First-principles data

r²SCAN molecular dynamics run on adsorbate-free monoclinic ZrO2(-111), one impact of a neutral 25 eV Ar atom, incident along the normal, aimed at a point 0.1 Å from the highest Zr atom, on a line that passes 1.71 Å from O at the top and 0.10 Å from Zr 0.9 Å below the top, slab at 0 K, depths below the host's highest atom, negative above it (remark: one trajectory, not a mean) finished: projectile nearest-neighbour distance after 40.9 fs = 2.36 Å, projectile nearest-neighbour distance after 55.2 fs = 2.89 Å, projectile nearest-neighbour distance after 67.5 fs = 3.46 Å
LC-ωPBE-D3(BJ)/SMD//B3LYP-D4 run on the aqueous cleavage of the Al-N bond of Al(OH)2(H2O)-NH2 (a cluster model of AlN) by water, 3 further explicit waters, in pure water, hydrolysis (remark: this method missed its lab check; the change with temperature is unreliable; the metal has fewer neighbors than in many solids, so may react far more easily than its film; the metal may hold too few waters; ωB97M-V's barriers on metals are below measured ones) finished: log10 of the pseudo-first-order Eyring rate constant per bond in s⁻¹ at 80 °C in pure water = 5.9, log10 of the pseudo-first-order Eyring rate constant per bond in s⁻¹ at 160 °C in pure water = 5.7
ωB97M-V//ωB97X-D3(BJ) run on gas-phase dissociative ionization e⁻ + HfCp(NMe2) → HfCp + NMe2⁺ (rearranged) + 2 e⁻ (remark: not checked against measurements; spin-contaminated) finished: thermochemical threshold at 0 K = 9.61 eV
rev-vdW-DF2 run on HCOOH adsorbed on the MeCp-precovered Rh(111) surface (1.9 MeCp/nm²), 1.57 nm² cell (remark: this method missed its lab check on clean surfaces; an adsorbed state may be short-lived; the clean surface's cell may differ in width) finished: ΔΔE_ads vs. clean surface (positive = weaker binding) = 0.11 eV
r²SCAN+rVV10 run on hydroxylated α-cristobalite SiO2(101) with 4.9 single silanols per nm², reaction O-BMe2* + O3 → O-BMe(OOOMe)* (oxidant's insertion; following O-H* + BMe3 → O-BMe2* + CH4; the grafted B is bonded to one O of the surface), 1.63 nm² cell (remark: not checked against measurements; a barrierless path may exist; a lower path may exist; one determinant describes ozone poorly; other bonds change too) finished: transition-state energy relative to the adsorbed state = 0.19 eV, apparent activation energy (TS relative to the separated reactants) = -0.14 eV, ΔE‡_rev = 3.16 eV, overall barrier height, largest energy difference between any state and a later, higher one = 0.19 eV
LAK on r²SCAN geometries run on InGaZnO4 (amorphous, quench rate = 270 K/ps), O atom (bonded to 2 In and 2 Ga; 3.61 Å from the defect) at an O vacancy with one H 4.0 Å away (charge +1; as H on metal; the missing O was bonded to 1 In and 2 Zn; the metals nearest to the vacant site are Zn at 1.8 Å, In at 2.2 Å, Zn at 2.3 Å, In at 2.8 Å and Ga at 3.1 Å) (remark: such values missed their lab check; a learned potential made the glass; includes a lasting rearrangement of the glass) finished: ¹⁷O quadrupolar coupling constant C_Q = 1.65 MHz
r2SCAN run on extra Sn atom in amorphous SiO2 with one OH group per six Si, charge +2, mean over cells' lowest sites (remark: this method missed its lab check; the glass is a bond-switching model) finished: NN distance around Sn = 2.27 Å
RPBE on r²SCAN geometries run on Mo3Si (molybdenum silicide) (No. 223), aluminum diffusion via vacancies, on Mo's site, paired with a vacancy of Mo, rich limits set by the pure elements or spontaneous vacancies, ignoring other compounds (remark: the same calculation in r2SCAN missed its lab check; an upper bound; diffusion in real samples may be far faster) finished: activation energy of diffusion with equilibrium vacancies, Mo-rich = 3.95 eV, activation energy of diffusion with equilibrium vacancies, Si-rich = 3.54 eV
HSE06 run on Al7BN8 (No. 8), palladium at the boron position (Pd(B)), an ordered alloy finished: nearest-neighbor Pd-N distance (charge state -2) = 2.17 Å, displacement of Pd from the lattice site in charge state -2 = 0.22 Å, nearest-neighbor Pd-N distance (charge state -3) = 2.28 Å, displacement of Pd from the lattice site in charge state -3 = 0.30 Å
r²SCAN on HSE06 geometries run on β-Si3N4, carbon at the silicon position next to germanium at the silicon position (C(Si)–Ge(Si)), charge -1, spin 1/2, about C1 symmetry, nucleus: Si with 4 N at 1.72 to 1.75 Å, 2.75 Å from the atom with the most spin finished: atomic spin population (Voronoi partitioning) = 0.012 electrons
optB88-vdW//rev-vdW-DF2 run on reaction Cu(CH3CH(CH2)CH3)* + H* → Cu* + CH3CH(CH3)CH3* on Al/Cu-terminated θ-CuAl2(101) (remark: this method puts whole depositions too far uphill; a bond is so stretched that an adsorbate may be little more than its pieces) finished: surface reaction energy ΔE, each adsorbate in its own cell = -0.53 eV
optB88-vdW//rev-vdW-DF2 run on the reaction 6 W(s) + chd(g) → 6 WC(s) + 4 H2(g), chd: 1,3-cyclohexadiene (remark: not checked against measurements) finished: reaction energy (electronic) = -2.98 eV, Gibbs free energy of reaction at 200 °C and 1 bar partial pressure of each gas = -5.25 eV, Gibbs free energy of reaction at 300 °C and 1 bar partial pressure of each gas = -5.52 eV, Gibbs free energy of reaction at 400 °C and 1 bar partial pressure of each gas = -5.81 eV
HSE06 on r²SCAN+rVV10 geometries run on polar Pca2₁ Hf0.5Zr0.5O2 containing Zn on 3.12% of cation sites together with compensating O-site vacancies on 1.56% of O sites, (111) film at 0% biaxial strain, one quasi-random Zr16Hf15ZnO63 cell, uniform polarization reversal with the polar and spacer layers swapping roles (remark: not checked against measurements) finished: ΔE_sw (switching barrier) = 52.4 meV per formula unit
transition-state theory with Eckart tunneling on r²SCAN-D4//ωB97X-D3(BJ) run on the gas-phase abstraction Co(tmeda)Cl2 + OH → Co(CH3N(CH2)CH2CH2N(CH3)CH3)Cl2 + H2O, tmeda: tetramethylethylenediamine (remark: not checked against measurements; spin-contaminated; a far lower saddle may exist; overstated, as the saddle lies below the reactants) finished: log10(k_∞/cm³ molecule⁻¹ s⁻¹) at 100 °C = -9.3, log10(k_∞/cm³ molecule⁻¹ s⁻¹) at 200 °C = -9.2, log10(k_∞/cm³ molecule⁻¹ s⁻¹) at 300 °C = -9.2, log10(k_∞/cm³ molecule⁻¹ s⁻¹) at 400 °C = -9.1
r2SCAN run on a-InGaZnO (In:Ga:Zn = 5:1:6), H atom (of a hydroxyl; nearest O at 0.970 and 2.44 Å; its O has In at 2.24 Å (which has 6 O), In at 2.25 Å (5 O), Zn at 2.27 Å (5 O)) at interstitial H (charge +1; as a hydroxyl; nearest metals In at 2.6 Å, In at 2.6 Å, Zn at 2.7 Å, Zn at 2.7 Å and In at 3.0 Å) (remark: such values missed their lab check, which had only other elements; a learned potential made the glass) finished: ²H C_Q = 0.290 MHz, EFG asymmetry parameter η = 0.05
DD-PBE0 on HSE06 geometries run on diamond cubic Si, substitutional gallium atom next to a manganese interstitial defect (Ga(Si)–Mn(i)), charge +1, spin 5/2, about C3v symmetry, nucleus: Si with 4 Si at 2.34 to 2.36 Å, 4.86 Å from the atom with the most spin, mean of 3 alike finished: atomic spin population (Voronoi partitioning) = 0.029 electrons
ωB97M-V/SMD//B3LYP-D4 run on third transition state for NH3-assisted hydrolysis of the Si–N bond in the silicon nitride cluster model Si(NH2)2F-N(SiH3)2 in aqueous solution, 3 further explicit waters, etchant at 1 mol/L, associative path; at this point: H transfer finished: WBI of the Si–N bond to the leaving group = 0.69, IAO charge on the central Si atom = 1.80 e, leaving-nitrogen IAO charge = -1.32 e
TASK on r²SCAN geometries run on chlorine-doped cubic-phase ZnS (F-43m) (Cl on 3.12% of S sites, 8.0×10²⁰ Cl atoms per cm³), periodic array of neutral dopants, at the undoped r2SCAN lattice, no spin-orbit coupling (remark: the same calculation in HSE06 missed its lab check; the sampled k-points may miss some valleys) finished: Fermi level relative to the valence band maximum = 4.601 eV, doping-induced increase in optical bandgap = 0.905 eV, conduction-electron optical mass m_opt = 0.502 m_0, bare free-carrier plasmon energy = 1.48 eV
PBEsol on r²SCAN+rVV10 geometries run on Mo(110)/w-Al0.67Sc0.33N(0001)/Mo(110) capacitor in short circuit, 8 cation planes thick, ordered alloy with zigzag chains of the rarer cation, bcc Mo strained to fit the film, abrupt single-domain model, with 1 N removed and 1 O added for each outermost cation at its top interface, polarized away from the top interface (remark: not checked against measurements) finished: top-interface CBO shift from the stoichiometric-interface value = -0.05 eV
r2SCAN run on Mg at the fcc Cu Σ19(331)[1-10] symmetric tilt grain boundary, one solute atom per 1.11 nm² (remark: only its sign was checked against measurements) finished: Rice-Wang embrittlement energy per solute atom, signed negative for embrittlers and positive for cohesion enhancers, solute at its lowest-energy site on either fracture surface = -0.42 eV, change in work of separation per unit area (solute at its most stable site on either fracture surface) = -0.06 J m-2
HSE06 on r²SCAN+rVV10 geometries run on layered hexagonal (held flat) Al0.67Sc0.33N with Hf on 8.33% of the cation sites and C on 8.33% of the anion sites, stress-free, one quasi-random Al28Sc16Hf4C4N44 cell (remark: not checked against measurements) finished: valence band top measured from that of the wurtzite phase, using anion alignment = 0.82 eV, conduction band minimum relative to that of the wurtzite phase, anion-aligned = -0.72 eV
r2SCAN run on a-InGaZnO (In:Ga:Zn = 4:2:3), In atom (neighbours O at 2.13, 2.17, 2.19, 2.29, 2.35 and 2.44 Å; nearest metal Zn at 3.07 Å; 3.6 Å from the defect) at an O vacancy holding one H (charge 0; as H on metal; the missing O was bonded to 1 In, 1 Ga and 2 Zn; nearest metals Zn at 1.8 Å, Ga at 1.9 Å, Zn at 2.1 Å, In at 2.6 Å and Zn at 3.3 Å) (remark: a learned potential made the glass; it may ionize in a larger cell; this form is never the stable one in HSE06) finished: local s spin magnetization inside the PAW sphere = 0.007 electrons, p-electron spin moment of the atom within its PAW sphere = 0.000 electrons, d contribution to the atomic spin moment inside the PAW sphere = 0.000 electrons
PBEsol ΔSCF on HSE06 geometries run on bilayer of a-HfO2 on top of a-Al2O3, O atom (bonded to 1 Al at 1.80 Å and 3 Hf at 2.21 to 2.33 Å; 2.6 Å from the defect's centre; 1.5 Å into the amorphous HfO2 from the interface) at interstitial H (charge -1; 0.1 Å into the amorphous HfO2 from the interface) in a stack (remark: atoms' shifts narrowly missed their lab check; one small model of the interface; includes a wider rearrangement of the stack) finished: O 1s XPS peak shift toward higher binding energy from the average position inside the amorphous HfO2 before the defect is introduced = 0.31 eV, O 1s ΔBE (initial-state part, ref. mean BE inside a-HfO2 without the defect) = -0.01 eV, final-state contribution to the O 1s core-level shift relative to the mean line inside defect-free amorphous HfO2 = 0.32 eV
r²SCAN+rVV10 run on O dangling bond with a single Hf back neighbor near the interface of an amorphous HfO2 film on monolayer MoS2, 1.4 Å into the amorphous HfO2 from interface 1, total charge 0, reaction: O-H + H′2 → O-H′ + HH′ (remark: one path at one site in one model; not checked against measurements) finished: E_FS − E_IS = 0.00 eV